Simulation summary

Within DFT (PBEsol), a sulfur-on-carbon substitution in Zr3CN (No. 161) (1 out of 6) (remark: doubtful: it includes the strain energy of another functional's geometry) is found to have a substitution energy of -1.61 eV.

Within PET-MAD-S 1.6 (machine-learned potential), a neutral Ta vacancy in Ta2NbIr (Fm-3m) (32-atom cell, from the pure elements) is found to have an energy of formation of 2.35 eV.

A niobium-on-titanium substitution in ordered Hf0.5Ti0.5O2 (No. 109) (1 out of 6) was studied in DFT (PBEsol), where its net magnetic moment of the simulation cell (spin only) equals 0.998 μ_B and its maximum atom-resolved spin moment equals 0.223 μ_B.

A magnesium-on-silicon substitution (site 4 of 4) in ordered Ge0.2Si0.8 (No. 166) (Mg doping level: 12.5%) was studied in BLYP, where its theoretical electronic gap between occupied and empty levels equals 0.000 eV.

Within optB88-vdW, the neutral molybdenum self-interstitial in ordered Mo0.75W0.25S2 (No. 44) (24-atom cell, chemical potentials of the pure elements) (remark: doubtful: it includes the strain energy of another functional's geometry) is found to have an energy of formation of 2.81 eV.

A (1 1 0) slab of B2 FeAl (film 10.2 angstroms in thickness) was studied in DFT (PBE), where its density of states within about 0.2 eV of the Fermi energy equals 1.020 states/eV per atom, its spin polarisation of the electronic states near the Fermi level equals -53.84 % and its maximum atom-resolved spin moment equals 1.966 μ_B.

HgLiTe (No. 62) was studied in DFT (PBE), where its density of states within about 0.4 eV of the Fermi energy equals 0.322 states/eV per atom.

Within DFT (PBEsol), Na4ScNbN4 (No. 10) is found to have a mean bond length at the Na site for 7-fold coordination of 2.832 Å.

Within WC, ZrPtNiSi2 (No. 22) is found to have a density of states within about 0.4 eV of the Fermi energy of 0.597 states/eV per atom.

ordered In0.75Ga0.25S (No. 6) was studied in PET-OMat-S+D3(BJ) (machine-learned potential), where its GH equals 18.02 GPa, its VRH-averaged elastic modulus E equals 45.60 GPa and its frequency of the highest optical mode at Γ in the computed cell equals 322.2 cm-1.

The neutral niobium vacancy (site 2 of 3) in ordered Ta0.25Nb0.75N (No. 8) (supercell size: 24 atoms) was studied in DFT (PBEsol), where its density of states within about 0.4 eV of the Fermi energy equals 0.230 states/eV per atom.

Within revTPSS, MoReS2Te2 (No. 44) is found to have a density of states within about 0.4 eV of the Fermi energy of 0.421 states/eV per atom.

Sb2Se3 (Pnma) was studied in HSE06@PBE (remark: doubtful: the k-points may have missed a band edge, or a crossing of bands), where its theoretical bandgap equals 1.24 eV. Measurements on it find a band gap of 1.2 eV (orthorhombic, 0 K, approximate).

Within DFT (PBEsol), rutile MoO2 (P42/mnm) is found to have a maximum atom-resolved spin moment of 1.556 μ_B.

A (11-20) slab of ordered In0.5Al0.5Sb (No. 160) (film 11.4 angstroms in thickness) was studied in HSE06@PBE, where its IP equals 4.96 eV.

Within DFT-LDA, a (0 1 0) slab of ordered Sc0.5In0.5N (No. 59) (film 6.8 angstroms in thickness) is found to have a surface energy per unit area of 1.18 J/m2.